Simulation summary

compound & method & R(Zn-N_LG) in the reactant, LG = leaving group [Å] & overall Wiberg-Mayer bond order between the leaving ligand and the rest of the complex & relaxed bond force constant k$_{relaxed}$ for the bond that dissociates [N/m] & q$_{Bader}$(LG), reactant (LG = leaving group) [e] & bond snapping energy (electronic, unrelaxed fragments) [kJ mol⁻¹] \\
\hline
gas-phase reaction ZnH(NEt2) → ZnH + NEt2 & PBE0-D3(BJ) & 1.813 & 0.45 & 335 & -0.54 & 301 \\